Computed values

Formula, Symmetry, Case, Functional, Remark, Ballistic conductance per unit width G/W [G₀/nm], Sharvin conductance per unit cross section GSh/A [×10¹⁵ S/m²], Ballistic conductance per area normalized to the bulk value, Electrical conductivity normalized to the bulk value for the same constant relaxation time, Ballistic conductance normalized to the clean-film value in the same crystallographic direction
niobium phosphide (NbP), I41md, "unsupported 0.67-nm-thick nanosheet with (100) faces, made, 4 atomic planes, ordered array of 2.6 Cl adatoms per nm² on the upper surface, at 300 K, current flow in the [010] direction", DFT-r2SCAN, not checked against measurements, 2.97, 0.343, 5.68, 2.98, 0.725